Computed values

HfZrAg in P4/nmm
functional: SG4
density of states within about 0.4 eV of the Fermi level: 0.680 states/eV per atom

ZrMn₂Cu₃ in P4/mmm, in the ZrMn₂Zn₃ lattice
functional: DFT-PBEsol
density of states within about 0.4 eV of the Fermi level: 0.965 states/eV per atom
largest spin moment on one atom: 3.543 μB

Nb₃GaC₂ in P6₃/mmc
functional: DFT (LDA)
density of states within about 0.4 eV of the Fermi level: 0.316 states/eV per atom

Au2B in Pnnm, at 4 GPa
functional: r2SCAN-L
density of states within about 0.4 eV of the Fermi level: 0.309 states/eV per atom

V2O5 in Pmma
functional: DFT-r2SCAN
density of states within about 0.4 eV of the Fermi level: 0.142 states/eV per atom

Hf₄NbS₈Te₂ in P3m1, under uniaxial strain of +2% in the [112̄0] direction, other dimensions fixed
functional: DFT-HSE06
density of states within about 0.4 eV of the Fermi level: 0.249 states/eV per atom

ZrPd2Ge3 in I4/mmm, on the lattice of ZrNi2Ge3
functional: BEEF-vdW
density of states within about 0.4 eV of the Fermi level: 0.340 states/eV per atom

La₃Cu in Pnma
functional: DFT-PBEsol
density of states within about 0.4 eV of the Fermi level: 1.273 states/eV per atom

Rh₃PO₇ in R3m
functional: DFT-r2SCAN
remark: doubtful: the average over energy may be far from the value at the Fermi level itself, and can even change the other way
density of states within about 0.4 eV of the Fermi level: 0.480 states/eV per atom

ZrPtNi₃Pd in R3m
functional: DFT (LDA)
density of states within about 0.4 eV of the Fermi level: 1.088 states/eV per atom

U₂Cr₃Si in P6₃/mmc
functional: DFT-r2SCAN
density of states within about 0.4 eV of the Fermi level: 1.346 states/eV per atom

Nb₃AlN₂ in P6₃/mmc
functional: DFT-r2SCAN
density of states within about 0.4 eV of the Fermi level: 0.572 states/eV per atom
shear modulus (Hill average): 96.61 GPa
Young's modulus (Hill average): 252.5 GPa
elastic constant C11: 313.9 GPa
elastic constant C12: 168.3 GPa
elastic constant C13: 161.9 GPa